Compound	Space group	System	Functional	Electron work function [eV]
Mn-Fe-Ni compound MnFe2Ni	P3m1	(11-20) slab, 4.9 Å film	HSE	3.87